DFT results

[DFT-r2SCAN] Mo in Im-3m, in tension along [100], other stresses relaxed: dilatation at 1% applied strain in tension = 0.5 %, dilatation at 2.5% applied strain in tension = 1.3 %, dilatation at 5% applied strain in tension = 2.6 %, dilatation at 7.5% applied strain in tension = 3.7 %, dilatation at 10% applied strain in tension = 4.8 %, dilatation at 12.5% applied strain in tension = 5.4 %
[DFT-r2SCAN] aluminum nitride (AlN) in P63mc, ordered alloy formed by replacing 1 out of every 4 Al atoms with Y, hexagonal wurtzite, P3m1-symmetric Al3YN4 cell with no net charge, containing pure Y (0001) atomic layers, stretched along [0001], free of lateral and shear stress: dilatation at 1% applied strain in tension = 0.5 %, dilatation at 2.5% applied strain in tension = 1.3 %, dilatation at 5% applied strain in tension = 2.8 %, dilatation at 7.5% applied strain in tension = 4.5 %, dilatation at 10% applied strain in tension = 6.3 %, dilatation at 12.5% applied strain in tension = 8.3 %